First-principles data

Al$_{5}$Cd (Pmma) by r²SCAN -> DOS within ~0.4 eV of E$_{F}$ 0.355 states/eV per atom